crystal & symmetry & case & method & remark & fault energy per unit area [mJ/m²] \\
\hline
GaSb & F4̄3m & (111) coherent twin boundary, twinned by rotation, polarity preserved & LDA on r2SCAN geometries & not checked against measurements & 21.7 \\